## H/Ge(001)-(2×1), H-covered everywhere but the reaction site, reaction CH3* + H* → CH4(g) (recombinative desorption) at the two atoms of one dimer (Ge-CH3 and Sn-H), surface supercell of 2.56 nm²
RPBE//r2SCAN+rVV10 results
remark: not checked against measurements; the surface rearranged as it relaxed
E_rxn to fully separated products: -0.01 eV
reaction energy with products still adsorbed: 0.12 eV
E_des (product): -0.13 eV